[PET-OMat-S (machine-learned potential)] Mn5HgS2Te4 (P3m1) (remark: not the ground state): arithmetic mean of the Voigt and Reuss shear moduli = 10.21 GPa, VRH-averaged elastic modulus E = 27.85 GPa, single-crystal elastic constant C11 = 45.84 GPa, single-crystal elastic constant C12 = 23.68 GPa, single-crystal elastic constant C13 = 29.78 GPa, single-crystal elastic constant C33 = 51.88 GPa
[MACE-MPA-0 (machine-learned potential)] tetragonal SrAgGa3 intermetallic (#107): arithmetic mean of the Voigt and Reuss shear moduli = 21.08 GPa, VRH-averaged elastic modulus E = 54.74 GPa, single-crystal elastic constant C11 = 64.93 GPa, single-crystal elastic constant C12 = 24.45 GPa, single-crystal elastic constant C13 = 39.57 GPa, single-crystal elastic constant C33 = 80.66 GPa
[PBEsol] monoclinic BiMg4AsN6 (#8): arithmetic mean of the Voigt and Reuss shear moduli = 58.42 GPa, VRH-averaged elastic modulus E = 150.7 GPa, Poisson's ratio (Hill) = 0.290, longitudinal wave velocity of the polycrystalline aggregate = 6.371 km/s, transverse wave speed c_T in a polycrystalline solid = 3.465 km/s
[PET-MAD-S 1.6 (machine-learned potential)] trigonal ordered Cs0.5K2.5Bi (#156): arithmetic mean of the Voigt and Reuss shear moduli = 6.53 GPa, VRH-averaged elastic modulus E = 16.29 GPa, single-crystal elastic constant C11 = 21.54 GPa, single-crystal elastic constant C12 = 8.72 GPa, single-crystal elastic constant C13 = 4.16 GPa, single-crystal elastic constant C33 = 19.97 GPa
[PET-OMAD-S (machine-learned potential)] tetragonal InYP2O8 (#119): arithmetic mean of the Voigt and Reuss shear moduli = 63.80 GPa, VRH-averaged elastic modulus E = 166.3 GPa, frequency of the highest optical mode at Γ in the computed cell = 1042 cm⁻¹, YPO4–InPO4 mixing energy (I41/amd endmembers as reference) = 9.089 meV per atom, Poisson's ratio (Hill) = 0.303, longitudinal wave velocity of the polycrystalline aggregate = 6.908 km/s
[PET-OMat-S (machine-learned potential)] trigonal potassium lead tin arsenide (K2PbSnAs2) (#156): arithmetic mean of the Voigt and Reuss shear moduli = 11.87 GPa, VRH-averaged elastic modulus E = 29.91 GPa, single-crystal elastic constant C11 = 40.96 GPa, single-crystal elastic constant C12 = 14.82 GPa, single-crystal elastic constant C13 = 12.57 GPa, single-crystal elastic constant C33 = 28.76 GPa
[PBEsol] tetragonal beryllium lithium bromide (BeLi2Br4) (#121): arithmetic mean of the Voigt and Reuss shear moduli = 5.63 GPa, VRH-averaged elastic modulus E = 14.92 GPa, single-crystal elastic constant C11 = 18.52 GPa, single-crystal elastic constant C12 = 8.76 GPa, single-crystal elastic constant C13 = 13.97 GPa
[MACE-MPA-0 (machine-learned potential)] rhombohedral cesium silver rhodium chloride (CsAg2RhCl6) (#148): arithmetic mean of the Voigt and Reuss shear moduli = 5.98 GPa, VRH-averaged elastic modulus E = 16.01 GPa, single-crystal elastic constant C11 = 33.00 GPa, single-crystal elastic constant C12 = 18.60 GPa, single-crystal elastic constant C13 = 8.89 GPa, single-crystal elastic constant C33 = 19.86 GPa
[MACE-MPA-0 (machine-learned potential)] tetragonal HfIrRhIn intermetallic (#119): arithmetic mean of the Voigt and Reuss shear moduli = 67.81 GPa, VRH-averaged elastic modulus E = 181.9 GPa, single-crystal elastic constant C11 = 274.4 GPa, single-crystal elastic constant C12 = 119.1 GPa, single-crystal elastic constant C13 = 175.8 GPa, single-crystal elastic constant C33 = 231.8 GPa
[PET-OMat-S (machine-learned potential)] Sn3Pb2SeTe4 (C2/m): arithmetic mean of the Voigt and Reuss shear moduli = 19.54 GPa, VRH-averaged elastic modulus E = 50.21 GPa, frequency of the highest optical mode at Γ in the computed cell = 114.9 cm⁻¹, Pb5SeTe4–Sn5SeTe4 mixing energy (C2/m endmembers as reference) = 2.625 meV per atom, Poisson's ratio (Hill) = 0.285, longitudinal wave velocity of the polycrystalline aggregate = 3.073 km/s
[HISS] ZnCdAl2Ga2O8 (C2/m): arithmetic mean of the Voigt and Reuss shear moduli = 96.11 GPa, VRH-averaged elastic modulus E = 251.2 GPa, frequency of the highest optical mode at Γ in the computed cell = 756.8 cm⁻¹, ZnCdGa4O8–ZnCdAl4O8 mixing energy (C2/m endmembers as reference) = 21.09 meV per atom, Poisson's ratio (Hill) = 0.307, longitudinal wave velocity of the polycrystalline aggregate = 7.724 km/s
[BEEF-vdW] monoclinic ScBrI2 (#8): arithmetic mean of the Voigt and Reuss shear moduli = 2.45 GPa, VRH-averaged elastic modulus E = 6.43 GPa, Poisson's ratio (Hill) = 0.312
[MACE-MPA-0 (machine-learned potential)] Cd2Zn3S2Se3 (Imm2): arithmetic mean of the Voigt and Reuss shear moduli = 19.96 GPa, VRH-averaged elastic modulus E = 53.18 GPa, Poisson's ratio (Hill) = 0.333, longitudinal wave velocity of the polycrystalline aggregate = 4.036 km/s, transverse wave speed c_T in a polycrystalline solid = 2.022 km/s, Debye characteristic temperature from elastic data = 232.3 K
[PBEsol] hexagonal sodium zinc antimonide (NaZnSb) (#186): arithmetic mean of the Voigt and Reuss shear moduli = 30.41 GPa, VRH-averaged elastic modulus E = 74.35 GPa, single-crystal elastic constant C11 = 90.05 GPa, single-crystal elastic constant C12 = 32.06 GPa, single-crystal elastic constant C13 = 24.42 GPa, single-crystal elastic constant C33 = 66.26 GPa
[MACE-MPA-0 (machine-learned potential)] tetragonal hafnium titanium tungsten nitride (HfTiWN3) (#107): arithmetic mean of the Voigt and Reuss shear moduli = 96.56 GPa, VRH-averaged elastic modulus E = 259.0 GPa, single-crystal elastic constant C11 = 504.2 GPa, single-crystal elastic constant C12 = 288.0 GPa, single-crystal elastic constant C13 = 177.8 GPa, single-crystal elastic constant C33 = 296.8 GPa
[PET-OMAD-S (machine-learned potential)] cubic lithium copper silicide (LiCu2Si) (#225), at 15 GPa: arithmetic mean of the Voigt and Reuss shear moduli = 71.70 GPa, VRH-averaged elastic modulus E = 189.3 GPa, single-crystal elastic constant C11 = 211.8 GPa, single-crystal elastic constant C12 = 157.4 GPa, single-crystal elastic constant C44 = 134.0 GPa, Poisson's ratio (Hill) = 0.320
[PET-MAD-S 1.6 (machine-learned potential)] monoclinic Sc2C3N6 (#12): arithmetic mean of the Voigt and Reuss shear moduli = 52.20 GPa, VRH-averaged elastic modulus E = 136.3 GPa, Poisson's ratio (Hill) = 0.305, longitudinal wave velocity of the polycrystalline aggregate = 8.060 km/s, transverse wave speed c_T in a polycrystalline solid = 4.267 km/s, Debye characteristic temperature from elastic data = 637.4 K
[SevenNet-0 (machine-learned potential)] Ba2HfTaO6 (Fm-3m): arithmetic mean of the Voigt and Reuss shear moduli = 73.47 GPa, VRH-averaged elastic modulus E = 190.3 GPa, single-crystal elastic constant C11 = 281.6 GPa, single-crystal elastic constant C12 = 91.15 GPa, single-crystal elastic constant C44 = 61.71 GPa, Poisson's ratio (Hill) = 0.295
[PET-OMAD-S (machine-learned potential)] LuScBiTe (P1): arithmetic mean of the Voigt and Reuss shear moduli = 23.27 GPa, VRH-averaged elastic modulus E = 61.34 GPa, frequency of the highest optical mode at Γ in the computed cell = 196.1 cm⁻¹, Poisson's ratio (Hill) = 0.318, longitudinal wave velocity of the polycrystalline aggregate = 3.177 km/s, transverse wave speed c_T in a polycrystalline solid = 1.641 km/s
[PET-OMat-S (machine-learned potential)] Pd6FeCoAg4 (I4/mmm) (remark: not the ground state): arithmetic mean of the Voigt and Reuss shear moduli = 44.63 GPa, VRH-averaged elastic modulus E = 120.1 GPa, frequency of the highest optical mode at Γ in the computed cell = 230.3 cm⁻¹, Pd3FeAg2–Pd3CoAg2 mixing energy (P4/mmm endmembers as reference) = -9.451 meV per atom, Poisson's ratio (Hill) = 0.346, longitudinal wave velocity of the polycrystalline aggregate = 4.232 km/s
[PET-OMAD-S (machine-learned potential)] YAuCu (I4mm): arithmetic mean of the Voigt and Reuss shear moduli = 32.31 GPa, VRH-averaged elastic modulus E = 87.42 GPa, single-crystal elastic constant C11 = 120.5 GPa, single-crystal elastic constant C12 = 76.53 GPa, single-crystal elastic constant C13 = 86.54 GPa, single-crystal elastic constant C33 = 169.9 GPa
[MACE-MPA-0 (machine-learned potential)] tetragonal In3AgP2Se2 (#115): arithmetic mean of the Voigt and Reuss shear moduli = 17.37 GPa, VRH-averaged elastic modulus E = 46.77 GPa, single-crystal elastic constant C11 = 82.02 GPa, single-crystal elastic constant C12 = 27.26 GPa, single-crystal elastic constant C13 = 42.62 GPa, single-crystal elastic constant C33 = 66.92 GPa
[SevenNet-0 (machine-learned potential)] tetragonal PdAuAgIn intermetallic (#131): arithmetic mean of the Voigt and Reuss shear moduli = 15.98 GPa, VRH-averaged elastic modulus E = 45.80 GPa, single-crystal elastic constant C11 = 131.7 GPa, single-crystal elastic constant C12 = 105.3 GPa, single-crystal elastic constant C13 = 106.1 GPa, single-crystal elastic constant C33 = 132.0 GPa
[PBEsol] trigonal calcium magnesium arsenide (CaMg2As2) (#164): arithmetic mean of the Voigt and Reuss shear moduli = 38.00 GPa, VRH-averaged elastic modulus E = 92.13 GPa, single-crystal elastic constant C11 = 107.5 GPa, single-crystal elastic constant C12 = 35.68 GPa, single-crystal elastic constant C13 = 27.35 GPa, single-crystal elastic constant C33 = 88.19 GPa